Calculated properties

Task: estimate the PBEsol result for HfPd3Au2 (space group Cmmm).
Answer: formation energy -0.60 eV/atom

Q: What does HSE06 give for In5AlN6 (space group P-4m2)?
A: The theoretical smallest direct gap is 0.961 eV.

Task: estimate the PET-OMAD-S (machine-learned potential) result for SrSnSe2 (space group R-3m).
Answer: elastic constant C44 41.15 GPa, Poisson's ratio (Hill average) 0.270, longitudinal speed of sound in a polycrystal 3.966 km/s, transverse speed of sound in a polycrystal 2.226 km/s and elastic Debye temperature 241.5 K

Task: estimate the DD-RSH-CAM+SOC result for CsAuSe3 (space group C2/c).
Answer: theoretical band gap 2.27 eV

Task: estimate the PET-MAD-S 1.6 (machine-learned potential) result for LaAg3Si2 (space group Cmmm).
Answer: formation energy -0.17 eV/atom

Task: estimate the r2SCAN result for NbPdPt (space group I4mm).
Answer: density 13.58 g/cm³, mean distance to the nearest neighbour 2.736 Å, lattice constant a 3.386 Å, lattice constant c 8.413 Å and mean distance from the Pt site to its 9 nearest neighbours 2.767 Å

Q: What does PBEsol+D3 give for BiPSe2I2 (space group Pm)?
A: The theoretical band gap is 0.72 eV.

Q: What does optB88-vdW give for AlHfPtPd (space group F-43m)?
A: The density of states within about 0.2 eV of the Fermi level is 0.547 states/eV per atom and the mean Fermi velocity is 5.013 10⁵ m/s.

Task: estimate the HISS result for MgCd2Pd3Zn2 (space group Immm).
Answer: density of states within about 0.4 eV of the Fermi level 0.217 states/eV per atom and energy of mixing from Mg3Pd3Zn2 and Cd3Pd3Zn2 in the Immm structure -4.359 meV/atom

Q: What does N12 give for Ge2SSeTe2 (space group Imm2)?
A: The density of states within about 0.2 eV of the Fermi level is 0.583 states/eV per atom.

Task: estimate the HSE06 result for SrCd5O6 (space group C2/m).
Answer: density 7.580 g/cm³, mean distance to the nearest neighbour 2.312 Å, lattice constant a 5.843 Å, lattice constant b 10.15 Å, lattice constant c 5.836 Å and β of the conventional cell 109.2 °

Q: What does r2SCAN give for KC2N2Br (space group C2/m)?
A: The transverse speed of sound in a polycrystal is 1.461 km/s and the elastic Debye temperature is 171.1 K.

Task: estimate the r2SCAN+D3(BJ)-ATM result for Cd3HgS2Se2 (space group R3m).
Answer: volume 26.9 Å³/atom

Task: estimate the PET-OMAD-S (machine-learned potential) result for BaCdCuAs2 (space group I-4m2) (remark: without LO-TO splitting).
Answer: highest zone-center phonon 188 cm-1

Q: What does r2SCAN give for ScGaF6 (space group Fm-3m)?
A: The formation energy is -3.58 eV/atom.

Q: What does WC give for GaAl2P3 (space group P3m1) (at 8 GPa)?
A: The volume is 19.0 Å³/atom.

Q: What does r2SCAN give for ordered Mg0.25Hg0.25Zn0.5Se (space group R3m)?
A: The hole mass (harmonic mean over directions) is 0.323 m_e.

Task: estimate the r2SCAN result for LuNbO4 (space group P21/c).
Answer: lowest optical phonon at the zone centre (negative if imaginary) -137.1 cm⁻¹, mean electronic relative permittivity 5.089 and long-wavelength refractive index (mean over directions) 2.256

Q: What does r2SCAN give for Ta3Nb3As3Sb2P (space group C2) (at 6 GPa)?
A: The longest distance from Nb to its first shell of neighbours is 2.713 Å and the change in volume is -3.350 %.

Task: estimate the HSE06 result for ordered MgS0.8Se0.2 (space group C2/m).
Answer: volume 18.1 Å³/atom

Q: What does LDA give for Si3C (space group P-3m1)?
A: The density of states within about 0.2 eV of the Fermi level is 0.207 states/eV per atom.

Task: estimate the HSE06 result for Ti6C5 (space group C2/m).
Answer: density of states within about 0.4 eV of the Fermi level 0.219 states/eV per atom

Task: estimate the SevenNet-l3i5+D3(BJ) (machine-learned potential) result for K2FeGeTe4 (space group I-42m) (-1% uniaxial strain along [001]).
Answer: energy relative to the unstrained cell 0.312 meV/atom and uniaxial stress, positive in tension -0.327 GPa

Q: What does r2SCAN+D3(BJ)-ATM give for Sn2GeS3Se3 (space group P3m1)?
A: The lowest optical phonon at the zone centre (negative if imaginary) is 18.38 cm⁻¹.

Q: What does MACE-MPA-0 (machine-learned potential) give for TiTa2Al2 (space group P4/mbm)?
A: The volume is 16.9 Å³/atom.

Task: estimate the PET-OMat-S+D3(BJ) (machine-learned potential) result for BaSr3Bi2In2S10 (space group Cm).
Answer: bulk modulus 46 GPa

Q: What does r2SCAN give for Mg3SnO (space group Pm-3m)?
A: The formation energy is -1.14 eV/atom.

Q: What does HSE06+BSE give for LuBO3 (space group Pmmn) (remark: doubtful)?
A: The binding energy of the lowest direct exciton is 0.701 eV, the energy of the lowest bright exciton is 4.997 eV and the refractive index at 589 nm with excitons is 1.899.

Q: What does r2SCAN+D3(BJ)-ATM give for ordered MgGe0.5Si0.5N2 (space group I-4)?
A: The electron effective mass is 0.36 m_e.

Q: What does LDA give for PdCu3 (space group I4/mmm)?
A: The density of states within about 0.2 eV of the Fermi level is 0.321 states/eV per atom and the mean Fermi velocity is 8.018 10⁵ m/s.

Task: estimate the optPBE-vdW result for YNbO4 (space group I4_1/amd).
Answer: hole mass (harmonic mean over directions) 2.114 m_e and energy relative to the I41/a structure 95.97 meV/atom

Q: What does SCAN+rVV10 give for Sc2BAlN4 (space group P3m1)?
A: The volume is 11.3 Å³/atom.